Calculated properties

compound	system	method	remark	¹¹⁵In quadrupolar coupling constant C_Q [MHz]	quadrupolar asymmetry parameter ηQ
amorphous InGaZnO4	In atom (with a share of the trapped electrons; neighbours O at 2.14, 2.19, 2.25, 2.32 and 2.40 Å; nearest metal Zn at 2.73 Å; 2.82 Å from the defect) at interstitial H (charge -1; as a hydroxyl; nearest metals Zn at 2.4 Å, Zn at 2.6 Å, In at 2.8 Å, In at 2.8 Å and In at 2.9 Å)	LAK on r2SCAN geometries	such values missed their lab check, which had only other elements; a learned potential made the glass; it may ionize in a larger cell; metals trap two of the electrons, and in HSE06 such forms are almost never as stable as charge +1	265	0.88
a-InGaZnO (In:Ga:Zn = 1:2:1)	In atom (with a share of the trapped electrons; neighbours O at 2.14, 2.17, 2.23 and 2.61 Å; nearest metal Zn at 2.66 Å; 2.4 Å from the defect) at interstitial H (charge -1; as a hydroxyl; nearest metals Ga at 2.3 Å, In at 2.4 Å, Ga at 2.6 Å, Zn at 2.6 Å and In at 2.6 Å)	LAK on r2SCAN geometries	such values missed their lab check, which had only other elements; a learned potential made the glass; metals trap two of the electrons, and in HSE06 such forms are almost never as stable as charge +1; includes a lasting rearrangement of the glass	-381	0.35